ScCu2PS2 [I4/mmm], on the lattice of YCu2PS2; DFT-PBEsol; DOS within ~0.2 eV of E_F: 0.831 states/eV per atom